The reaction O-Ti(NMe2)3* + O3 → O-Ti(NMe2)2(NMeCH2-OOOH)* (oxidant's insertion; following O-H* + Ti(NMe2)4 → O-Ti(NMe2)3* + HNMe2; the grafted Ti is bonded to one O of the surface) on hydroxylated anatase-phase TiO₂ (001), terminal OH site density 4.7 per nm² (1.28 nm² simulation cell) was studied in rev-vdW-DF2//r²SCAN+rVV10 (remark: not checked against measurements; an electron probably moves on adsorption; the starting surface has a lower form; the surface has already gained unpaired spins), where its E_ads of the unreacted molecule (negative = bound) equals -0.76 eV.
CO₂/wz-ZnO(10-10) (clean) (molecular adsorption, coverage 0.75 nm⁻²) was studied in RPBE-D3//r²SCAN+rVV10, where its energy of adsorption, negative when adsorption is favorable equals -0.80 eV.
Within HSE06, a pair made of a N dopant on an O site and a Na dopant on a Mg site in magnesium oxide (charge +3, spin 1/2, about C1 symmetry, nucleus: N with 2 O at 1.36 to 1.37 Å, 3 Mg at 1.96 to 2.35 Å and 1 Na at 2.31 Å, part of the defect and with the most spin) is found to have a PAW-sphere p spin population of the atom of 0.426 electrons.
Within DD-PBE0 on HSE06 geometries, a pair made of a Ga dopant on an Al site and a La dopant on an Al site in α-aluminum oxide (charge -1, spin 1/2, about C1 symmetry, nucleus: O with 3 Al at 1.81 to 1.92 Å and 1 Ga at 1.98 Å, 1.98 Å from the atom with the most spin) (remark: this charge is never the stable one) is found to have a ¹⁷O Fermi contact term of -168 MHz, an anisotropic ¹⁷O hyperfine coupling constant b (A∥ = a + 2b) of -17.6 MHz, a ¹⁷O quadrupolar coupling constant C_Q of 1.96 MHz and a spin-up minus spin-down electron count in the atom's Voronoi cell of 0.114 electrons.
Within B3LYP-D4/C-PCM, the third transition state in the aqueous cleavage of the Ge-Ge bond of Ge(GeH3)(OH)F-GeH3 (a cluster model of germanium) by HF2⁻ (3 further explicit waters, etchant at 1 mol/L, associative path; at this point: H transfer) is found to have a germanium–germanium separation along the bond to the leaving group of 4.405 Å and a magnitude of the imaginary wavenumber of 928 cm-1.
The etch step *InF4 + HF(g) → *InF4-F + H (on 1 F) (HF splitting its H-F bond) on fluorinated cubic bixbyite In₂O₃(111) with F density 10.1 nm⁻² (lateral cell size: 1.78 nm²) was studied in r²SCAN+rVV10 (remark: one edge is a state of the slab's back; the surface has many forms, and lower ones may exist), where its highest occupied level of the slab relative to the vacuum level before reaction equals -7.67 eV and its lowest unoccupied level of the slab relative to the vacuum level before reaction equals -6.16 eV.
Within r²SCAN+rVV10, the band of the skeletal bend at C bonded to three C and Hf (3 modes per cell) at the reacting site after the step O-H* + Hf(MeCp)2Me(OMe) → O-Hf(MeCp)2(OMe)* + CH4 on (101)-oriented alpha-cristobalite SiO₂ with 4.9 Q3 Si-OH surface sites per nm² (slab model with a cell area of 1.6 nm²) (remark: such values missed their lab check in r2SCAN+rVV10; the product may have lower forms) is found to have an intensity-weighted average harmonic wavenumber of 633 cm-1 and a harmonic wavenumber after deuteration (H → D) of 562 cm-1.
the reaction Rh(EtCp)(cod)* → Rh(cyclo[CH2CH2CHCHCH2CHCHCH])(EtCp)* + H* on Rh(111) precovered with 5.7 NH per nm² (1.57 nm² cell, cod: 1,5-cyclooctadiene) was studied in r²SCAN+rVV10//rev-vdW-DF2 (remark: the same calculation in rev-vdW-DF2 missed its lab check on clean surfaces' barriers; any barrier to entering the layer is left out; the slab's lower magnetic state isn't used), where its energy of the activated complex relative to the reactant in the gas phase equals -0.31 eV.
Within LAK on r²SCAN geometries, an In atom (bonded to 5 O; 3.87 Å from the defect) at interstitial H (charge -1; as H on metal; nearest metals Ga at 1.7 Å, In at 2.0 Å, Ga at 2.6 Å, In at 3.6 Å and Ga at 3.7 Å) in amorphous In-Ga-O with In:Ga = 3:1 (remark: such values missed their lab check, which had only other elements; a learned potential made the glass; usually not the lowest form at this charge; the sign means little, as η is near 1) is found to have a ¹¹⁵In quadrupolar coupling constant C_Q of 105 MHz.
Within r²SCAN+rVV10, HfO₂ with the monoclinic P21/c structure, Lu acceptors on 6.25% of the cation sublattice, O-site vacancies (1.56%) providing charge compensation (coherent with the (111) plane of the polar phase at 0% biaxial strain, in its own most stable orientation, one SQS supercell (Hf₃₀Lu₂O₆₃)) (remark: the monoclinic phase is strongly distorted) is found to have a mean net Bader charge of Lu of 2.21 e, a mean net Bader charge of Hf of 2.73 e and a mean net Bader charge of O of -1.37 e.
Cu on B's site in BN [F-43m] (charge -1, spin 1/2, about Cs symmetry, nucleus: N with 3 B at 1.49 to 1.51 Å and 1 Cu at 1.82 Å, 1.82 Å from the atom with the most spin) was studied in HSE06, where its ¹⁴N Fermi contact hyperfine constant equals 4.61 MHz, its dipolar hyperfine coupling T of ¹⁴N (A∥ = A_iso + 2T) equals 3.97 MHz, its quadrupolar coupling constant C_Q for nitrogen-14 equals -1.97 MHz, its nuclear quadrupole coupling asymmetry η equals 0.05, its spin-up minus spin-down electron count in the atom's Voronoi cell equals 0.058 electrons and its s contribution to the site's PAW-sphere spin magnetisation equals 0.002 electrons.
Within PBEsol, the band of the rock of CH2 bonded to Al and C (mixed with the Al-C stretch of CH2 bonded to Al and C; the lower in wavenumber of 2 such; one mode per cell) at the reacting site after the step O-H* + AlEt3 → O-AlEt2* + C2H6 on hydroxylated monoclinic HfO2(-111), with 2.3 terminal OH and 2.3 bridging OH per nm² (1.3 nm² cell) (remark: not checked against measurements; the product may have lower forms; rough, from few k-points) is found to have a total in-plane IR intensity per cell (both components added) of 120 km/mol.
Within G0W0@ωB97X-D3(BJ)//ωB97X-D3(BJ), gaseous ReBr3 (name: rhenium tribromide) (remark: not checked against measurements) is found to have an IE of occupied level 7, numbered from the top with degenerate levels merged of 11.1 eV, an IE of occupied level 8, numbered from the top with degenerate levels merged of 11.2 eV, an IE of occupied level 9, numbered from the top with degenerate levels merged of 11.6 eV, an IE of occupied level 10, numbered from the top with degenerate levels merged of 11.8 eV, an IE of occupied level 11, numbered from the top with degenerate levels merged of 12.0 eV and an IE of occupied level 12, numbered from the top with degenerate levels merged of 12.3 eV.
Within transition-state theory with Eckart tunneling on r²SCAN-D4//ωB97X-D3(BJ), SiF(CH₃)₃ + HF → SiF₂(CH₃)₂ + CH₄ (gas-phase protonolysis) (remark: the same calculation in ωB97M-V missed its lab check on rates) is found to have a log10 of the high-pressure-limit rate constant (cm³ molecule⁻¹ s⁻¹) at 100 °C of -28.1, a log10 of the high-pressure-limit rate constant (cm³ molecule⁻¹ s⁻¹) at 200 °C of -25.0, a log10 of the high-pressure-limit rate constant (cm³ molecule⁻¹ s⁻¹) at 300 °C of -23.0 and a log10 of the high-pressure-limit rate constant (cm³ molecule⁻¹ s⁻¹) at 400 °C of -21.5.
An O atom (neighbours Ga at 1.85 Å (which has 4 O), In at 2.15 Å (5 O), In at 2.22 Å (6 O), In at 2.23 Å (5 O); 1.47 Å from the defect) at an O vacancy (charge +2; the missing O was bonded to 3 In and 1 Ga; nearest metals In at 2.0 Å, In at 2.1 Å, Ga at 2.3 Å, In at 2.5 Å and Ga at 3.3 Å) in amorphous In-Ga-O with In:Ga = 1:1 was studied in LAK ΔSCF on r²SCAN geometries (remark: not checked against measurements; a learned potential made the glass; without the cell's charged background, about 0.2 eV higher per unit of positive charge), where its O 1s binding energy relative to the average for oxygen in the defect-free film equals 0.54 eV.
heavily Be-doped InAlP₂ (P-4m2) with 6.25% substitution on the In sublattice (6.8×10²⁰ cm⁻³) (ordered alloy, periodically repeated neutral dopants, lattice constants fixed at the undoped r2SCAN values, no SOC) was studied in LAK on r²SCAN geometries (remark: not checked against measurements), where its v_doped/v_undoped (band velocity at the Fermi surface, supercell folding corrected) equals 0.99, its unfolded-band spectral weight at k_F equals 97 %, its Be character of the band at the Fermi surface equals 0.8 % and its projection of the pristine host band onto the atom the dopant replaces, at the Fermi surface equals 1.1 %.
a shorted capacitor of wurtzite Al0.67Sc0.33N (0001) between Mo(110) electrodes (8 cation planes thick, ordered alloy with zigzag chains of the rarer cation, bcc Mo strained to fit the film, abrupt single-domain model, with 1 N removed and 1 O added for each outermost cation at its top interface, polarized toward the top interface) was studied in PBEsol with a finer k-mesh on r²SCAN+rVV10 geometries (remark: not checked against measurements; includes any change in the interface's reconstruction), where its interface N replacement energy vs. the stoichiometric interface and N₂ and O₂ at 0 K (uncorrected) equals -2.69 eV per N replaced.
A Cr dopant on a Ta site in cubic tantalum carbide [Fm-3m] (chemical-potential range limited by precipitation of the pure elements or by vacancies forming spontaneously, without other compounds as competing phases) was studied in PBEsol on r²SCAN geometries (remark: not checked against measurements), where its solution energy of Cr under Ta-rich conditions, relative to bulk Cr equals 0.94 eV and its solution energy of Cr under C-rich conditions, relative to bulk Cr equals 0.51 eV.
Within LAK with a full core hole on r²SCAN geometries, an O atom (neighbours Ga at 1.89 Å (which has 4 O), Ga at 1.94 Å (4 O), Ga at 2.00 Å (6 O), Zn at 2.26 Å (5 O)) in amorphous phase of In-Ga-Zn-O with 1:4:1 cation stoichiometry (non-defective cell, melt-quench realization 8, spectrum broadened by 1 eV, photon energies calibrated using the experimental ZnO peak) (remark: such values missed their lab check; a learned potential made the glass) is found to have an O K-edge absorption onset at a cross section of 0.25 Mb of 532.85 eV, a spectral centroid E_c of the oxygen K-edge absorption in the range 528 to 548 eV of 538.85 eV, a position of the 1st of 2 absorption peaks at the O K edge of 534.4 eV and a hν at the 2nd of 2 O K-edge absorption maxima of 539.8 eV.
MeOH adsorbed on Pt(111), with a quarter layer of O in fcc hollows (2×2) (molecular adsorption, coverage 0.94 nm⁻²) was studied in r²SCAN+rVV10, where its shortest bond from adsorbate O to surface Pt equals 2.28 Å, its shortest H···acceptor distance in an O-H···O hydrogen bond from the adsorbate equals 2.22 Å, its largest change in C-O bond length on adsorption equals 0.022 Å, its largest change in O-H bond length on adsorption equals 0.010 Å and its largest change in C-H bond length on adsorption equals -0.004 Å.
a near-interface V_O–H complex for SiO₂ on Si₀.₇₅Ge₀.₂₅(001) pseudomorphically strained to Si (at a depth of 0.3 Å in the Si₀.₇₅Ge₀.₂₅ from interface 1) was studied in r2SCAN (remark: one site in one model; shallow levels aren't counted), where its equilibrium charge state with E_F = E_VBM of Si₀.₇₅Ge₀.₂₅ equals 1 e and its stable charge q at the Si₀.₇₅Ge₀.₂₅ conduction-band edge Fermi level position equals -1 e.
Within PBEsol, silver atoms randomly occupying aluminum lattice sites in cubic nickel monoaluminide [Pm-3m] (concentration 24% on the aluminum sublattice, 11.8 per 100 sites overall) is found to have a typical nearest-neighbour Ag–Ag separation of 2.86 Å, a typical interatomic distance from silver to the closest aluminum atom of 2.81 Å, a typical interatomic distance from silver to the closest nickel atom of 2.55 Å, a typical nearest-neighbour Al–Al separation of 2.86 Å, a typical interatomic distance from aluminum to the closest nickel atom of 2.41 Å and a typical nearest-neighbour Ni–Ni separation of 2.73 Å.
Within r2SCAN, a Bi dopant on a Si site in orthorhombic zirconium disilicide [Cmcm] (lowest-energy inequivalent site) (remark: not checked against measurements) is found to have a dissolution energy of Bi with elemental bulk Bi and Si as reference states of 1.84 eV.
the polar Pca2₁ phase of HfO₂ with 12.5 cat.% Al and compensating vacancies on 3.12% of O sites (ε = 0% (biaxial), (111) film, Hf₂₈Al₄O₆₂ SQS supercell, uniform P reversal, oxygen moving across the cation planes via a Pbcm structure) was studied in PBEsol (remark: not checked against measurements; a more distorted form of the stress-free polar phase is lower), where its polarization reversal barrier equals 175.5 meV per formula unit, its energy of the switched state referenced to the as-built state, dopants staying on the same sites equals 17.8 meV per formula unit and its half the switched polarization along c equals 82.9 μC cm⁻².
Within ωB97M-V//ωB97X-D3(BJ), gaseous Fe(CO)(NO)2 (name: carbonyldinitrosyliron) (remark: not checked against measurements; spin-contaminated) is found to have an electron affinity at the fixed neutral geometry of 1.22 eV.
Ta(CH₃)₃Cl₂* + H* → Ta(CH₃)₃Cl* + HCl* on Si-terminated TaSi₂(10-12) with a H precoverage of 13.8 per nm² (periodic surface cell of 1.53 square nanometres) was studied in harmonic transition-state theory on rev-vdW-DF2 (remark: this method missed its lab check on clean surfaces' barriers; the surface itself rearranges; the layer rearranges into a higher form than its reference, and a lower one may exist; may be too fast, as any rise to the separated fragments isn't counted), where its log10 of the site-normalized forward rate constant in s⁻¹ at unit coverages, 200 °C equals -8.1, its log10 of the site-normalized forward rate constant in s⁻¹ at unit coverages, 300 °C equals -4.3 and its log10 of the site-normalized forward rate constant in s⁻¹ at unit coverages, 400 °C equals -1.7.
Within r2SCAN, N-decorated O vacancy near the interface of amorphous HfO₂ on amorphous InGaZn₄O₇ (in the amorphous InGaZn₄O₇, 0.9 Å away from interface 2) (remark: one site in one model; the glass itself may hold the carrier; the defect moves or rebonds away from this site; includes a wider rearrangement of the stack; the same calculation in HSE06 missed its lab check) is found to have an ε(+5/+4) − E_VBM, a-InGaZn₄O₇ of 0.49 eV.
As on Ge's site next to a vacancy of Ge in diamond-cubic Ge [Fd-3m] (at the measured lattice, charge -2, spin 1/2, about Cs symmetry, nucleus: Ge with 4 Ge at 2.45 to 2.46 Å, 4.31 Å from the atom with the most spin, mean of 2 alike) was studied in HSE06 (remark: probably depends on the cell's size; sensitive to the k-mesh), where its spin-up minus spin-down electron count in the atom's Voronoi cell equals 0.017 electrons, its s contribution to the site's PAW-sphere spin magnetisation equals 0.001 electrons and its PAW-sphere p spin population of the atom equals 0.009 electrons.
Cl on C's site next to vanadium (V, which isn't a vacancy) on Si's site in 4H-SiC [P63mc] (4H polytype, charge +1, spin 3/2, on the quasi-cubic site of C and the quasi-cubic site of Si, about Cs symmetry, nucleus: Si with 3 C at 1.83 to 1.84 Å, 1 Cl at 2.55 Å and 2 Si at 2.61 to 2.63 Å, 4.05 Å from the atom with the most spin) was studied in DD-PBE0 on HSE06 geometries (remark: the isotropic part lacks core polarization), where its isotropic part of the ²⁹Si hyperfine tensor equals -37.8 MHz and its ²⁹Si anisotropic hyperfine parameter b (with A∥ = a + 2b) equals -16.6 MHz.
Zn impurity in cubic zirconium carbide [Fm-3m] (chemical-potential range limited by precipitation of the pure elements or by vacancies forming spontaneously, without other compounds as competing phases) was studied in PBEsol on r²SCAN geometries (remark: the same calculation in r2SCAN missed its lab check), where its activation energy for C-vacancy-mediated diffusion at equilibrium under Zr-rich conditions, referenced to the most stable site equals 3.10 eV and its equilibrium activation energy Q for diffusion via C vacancies in the C-rich limit, measured from its lowest-energy site equals 4.06 eV.
Within rev-vdW-DF2, the reaction Ni(iPr-amd)2* → Ni(CH3CH(CH2)NC(CH3)NCH(CH3)CH3)(iPr-amd)* + H* on Ni/Si-terminated NiSi(010) (axes b < a < c) (iPr-amd: N,N'-diisopropylacetamidinate) (remark: this method missed its lab check; the surface itself rearranges) is found to have an activation barrier relative to the adsorbed reactant of 1.15 eV and an energy of the activated complex relative to the reactant in the gas phase of -2.51 eV.
A vanadium dopant on a Li site in rhombohedral lithium niobate [R3c] was studied in DD-RSH-CAM (remark: the carriers may be the host's own; a charge may not be stable; a further charge may be stable; this method missed its lab check), where its lowest charge state that is stable equals -2 e.